Simulation summary

According to HSE06, a pair made of a substitutional Mg impurity at the Hf site and a substitutional S impurity at the O site in baddeleyite-type hafnium(IV) oxide (charge -1, spin 1/2, on the O site with 3 Hf at a mean 2.08 Å, about C1 symmetry, nucleus: S with 1 O at 2.31 Å, 1 Mg at 2.36 Å and 3 Hf at 2.47 to 2.88 Å, part of the defect and with the most spin) (remark: this charge is never the stable one; the isotropic part lacks core polarization) has a principal ³³S hyperfine value (smallest in size) of 14.6 MHz, a principal ³³S hyperfine value (middle in size) of 15.4 MHz and a principal ³³S hyperfine value (largest in size) of 166 MHz.
According to HSE06, a pair made of an In substitutional and a S substitutional in diamond-cubic germanium [Fd-3m] (at the measured lattice, charge 0, spin 1/2, about C3v symmetry, nucleus: S with 3 Ge at 2.47 to 2.48 Å and 1 In at 2.65 Å, part of the defect, 2.47 Å from the atom with the most spin) (remark: the cell is far too small for this state; sensitive to the k-mesh; the isotropic part lacks core polarization) has a principal ³³S hyperfine value (smallest in size) of 267 MHz, a principal ³³S hyperfine value (middle in size) of 267 MHz and a principal ³³S hyperfine value (largest in size) of 281 MHz.